DFT results

Within HISS, Heusler YCu2In (Fm-3m) is found to have a calculated energy band gap of 0.0 eV.
Within HSE06+D3(BJ), Pd5BiSe2 (I4/mmm) is found to have a calculated energy band gap of 0.0 eV.
Within HSE06, rhombohedral ordered AlP0.2Sb0.8 (R3m) is found to have a calculated energy band gap of 0.9 eV.
tetragonal manganese aluminum (MnAl) (P4/mmm) was studied in WC, where its calculated energy band gap equals 0.0 eV.